Calculated properties

formula & space group & case & functional & net Bader charge of the Bi atom in the transition state [e] & local magnetic moment on Bi in the transition state [μ_B] & V$_{rel}$ (saddle point) [Å3] & nearest bismuth-hafnium distance at the transition state [Å] & nearest bismuth-nitrogen distance at the transition state [Å] \\
\hline
HfN (hafnium(III) nitride) & Fm$\bar{3}$m & Bi diffusion by exchange with a vacancy, N-site substitutional–vacancy pair, vacancy also on the N site & DFT-r2SCAN & -1.38 & 0 & 34.1 & 2.54 & 2.95 \\